Computed values

AsP<sub>3</sub>Si<sub>2</sub>Zn<sub>2</sub> (space group No. 5); mBEEF (remark: doubtful: the cell isn't fully relaxed); energy of mixing from ZnSiP2 and ZnSiAs2 in the I-42d structure: 5.717 meV/atom